DFT results

formula  space group  system  functional  net magnetic moment [μB/atom]  measured
cubic Mn₃Ga  No. 225  +4.5% uniaxial strain along [110]  r2SCAN  0.29  Mn3Ga (cubic D0_3, Fm-3m): saturation moment per atom 0.133 μB (film, 300 K, on V-buffered MgO, possible atomic disorder)